aqueous Ge–O cleavage of Ge(OH)3-OH by the HF/H3O⁺ pair, 3 further explicit waters, etchant at 1 mol/L, its parts already together, associative path / ωB97M-V/C-PCM//B3LYP-D4 (remark: this method missed its lab check) / G_rel of the reactant complex (RC) at 25 °C, with the infinitely separated reactants set to zero 29.0 kJ/mol / free energy of TS1 (Ge–F formation with H transfer) relative to the isolated reactants at 25 °C 42.4 kJ/mol / relative free energy ΔG of the adduct IM1 at 25 °C (separated reactants taken as zero) 35.2 kJ/mol / Gibbs free energy change from the separated reactants to the second intermediate, an adduct, at 25 °C 4.1 kJ/mol / ΔG(INT3, adduct) vs. separated reactants at 25 °C -4.5 kJ/mol / Gibbs free energy of TS3 (Ge-O bond cleavage) relative to the separated reactants at 25 °C 9.5 kJ/mol
isolated MgO(110) slab of 10 cation planes built from the B1 (Fm-3m) phase, 2×2 cell, with 1 H2O taken up on each face per 50 Å² cell / one-shot HSE06 on r²SCAN+rVV10 orbitals and geometries (remark: this method missed its lab check; sensitive to the arrangement of H; the k-mesh can miss a band edge) / IP (bulk VBM, average of both sides) 6.61 eV
amorphous mixed oxide of indium, gallium and zinc in the atomic proportions 1:2:1, In atom (with a share of the trapped electrons; neighbours O at 2.22, 2.23 and 2.45 Å; nearest metal Ga at 2.95 Å; 2.9 Å from the defect) at interstitial H (charge -1; as a hydroxyl; nearest metals Ga at 2.3 Å, In at 2.5 Å, Ga at 2.6 Å, In at 2.8 Å and Ga at 2.9 Å) / r2SCAN (remark: not checked against measurements; a learned potential made the glass; it may ionize in a larger cell; metals trap two of the electrons, and in HSE06 such forms are almost never as stable as charge +1; includes a lasting rearrangement of the glass; without the cell's charged background, about 0.2 eV higher per unit of positive charge; with the core hole its sign may differ) / In 1s binding energy shift without final-state effects, relative to the In average in the defect-free film 0.04 eV / initial-state chemical shift of the In 1s XPS binding energy from the same atom's defect-free value -0.64 eV
gas-phase ion-pair formation e⁻ + TaCl4(dmp) → TaCl4⁻ + dmp⁺ (rearranged) + e⁻, dmp: 3-dimethylaminopropyl / B2GP-PLYP-D3(BJ)//ωB97X-D3(BJ) (remark: not checked against measurements; a ground state's spin is unsure) / 0 K thermochemical limit for the reaction 6.62 eV
the reaction CHCCHCCHCHO* → CHCCHCCHCO* + H* on Ru(0001) / rev-vdW-DF2 / C-H bond length in the transition state (breaking bond) 1.50 angstrom / imaginary frequency of the transition state (magnitude, rigid slab) 673 cm^-1 / Bader charge on the adsorbate in the transition state (net) -1.37 e / ΔE_ZPE‡ for the forward reaction -0.09 eV
β-phase Si3N4(0001) with surface group densities of 6.0 nm⁻² (NH2) and 6.0 nm⁻² (NH), reaction Hf-N-H* + TaCl5 → Hf-N-TaCl4* + HCl (next cycle's ligand exchange; following N-H* + HfCl4 → N-HfCl3* + HCl and then N-HfCl3* + NH3 → N-HfCl2(NH2)* + HCl and then N-HfCl2(NH2)* + NH3 → N-HfCl(NH2)2* + HCl and then N-HfCl(NH2)2* + NH3 → N-Hf(NH2)3* + HCl; the grafted Hf is bonded to one N and two NH2 of the surface), 1.50 nm² cell / transition-state theory on r²SCAN+rVV10 (remark: this method missed its lab check on barriers; a higher saddle may lie on the way; other bonds change too; the products lie above the transition state) / common logarithm of the rate constant in s⁻¹ for the adsorbed reactant to cross the barrier at 100 °C 7.7 / common logarithm of the rate constant in s⁻¹ for the adsorbed reactant to cross the barrier at 200 °C 9.1 / common logarithm of the rate constant in s⁻¹ for the adsorbed reactant to cross the barrier at 300 °C 10.0 / common logarithm of the rate constant in s⁻¹ for the adsorbed reactant to cross the barrier at 400 °C 10.6
amorphous Ga-Zn oxide (Ga:Zn = 5:1), Ga atom (neighbours O at 1.82, 1.86, 1.90 and 1.99 Å; nearest metal Ga at 2.93 Å; 1.94 Å from the defect) at an O vacancy (charge +1; the missing O was bonded to 3 Ga; nearest metals Ga at 1.8 Å, Ga at 1.9 Å, Ga at 2.9 Å, Zn at 3.7 Å and Ga at 3.7 Å) / HSE06 on r²SCAN geometries (remark: not checked against measurements; a learned potential made the glass; this method's Ga and In couplings were 30 to 70% too small in two measured radicals; the isotropic part lacks core polarization; this form is never the stable one in HSE06) / A_iso(⁶⁹Ga) 195 MHz / smallest-magnitude ⁶⁹Ga A-tensor principal value 182 MHz / principal ⁶⁹Ga HFCC (middle in magnitude) 185 MHz / largest-magnitude principal component of the gallium-69 hyperfine interaction 219 MHz
ZrO2/SiO2 on a (001)-oriented silicon substrate, mean line of the regular Si atoms inside the amorphous SiO2 on the channel's upper face in a stack / PBEsol on HSE06 geometries (remark: one small model of the interface; the frozen core made Si's shifts 12% too large in test molecules) / site-to-site standard deviation of the initial-state Si 2p binding energy shift 0.22 eV